Simulation summary

Ca₂P (calcium phosphide) (space group No. 166), -1.5% biaxial strain in (0001), no Poisson relaxation / WC / calculated bandgap energy 0.0 eV